First-principles data

## C2 surface species on an Al3Ta(110) slab with aluminum termination
r²SCAN+rVV10//rev-vdW-DF2 results
remark: the same calculation in rev-vdW-DF2 missed its lab check
energy of formation from CH4(g) and H2(g): 4.46 eV

## SiH2 on Si-terminated MnP-type RhSi(011), axes b < a < c
r²SCAN+rVV10//rev-vdW-DF2 results
remark: the same calculation in rev-vdW-DF2 missed its lab check
energy of formation from SiH4(g) and H2(g): -1.00 eV